Calculated properties

Task: estimate the PBE+D3(BJ) result for orthorhombic NbMo₃S₈ (Pmm2) (uniaxial [001] strain of +4.5%).
Answer: N(E) within ~0.4 eV of E_F 0.235 states/eV per atom, E(ε) − E(0) 20.57 meV atom⁻¹ and uniaxial stress (+ tensile, − compressive) 8.336 GPa

Q: What does DFT-r2SCAN give for hexagonal Ta₂Nb₂VMoN₆ (P-6) (uniaxial [0001] strain of +3%) (remark: doubtful)?
A: The N(E) within ~0.4 eV of E_F is 0.353 states/eV per atom.

Task: estimate the DFT-PBE result for orthorhombic MnZnTiO₄ (Imma) (under uniaxial strain of +1.5% in the [001] direction, other dimensions fixed).
Answer: N(E) within ~0.4 eV of E_F 0.304 states/eV per atom, spin polarization P close to the Fermi level 48.01 %, largest on-site spin moment 3.850 Bohr magnetons, E(ε) − E(0) 1.243 meV atom⁻¹ and uniaxial stress (+ tensile, − compressive) 3.048 GPa

Q: What does DFT-PBEsol give for trigonal WAl₂NbCo₈ (P3m1)?
A: The N(E) within ~0.4 eV of E_F is 1.205 states/eV per atom, the spin polarization P close to the Fermi level is -10.53 % and the largest on-site spin moment is 0.473 Bohr magnetons.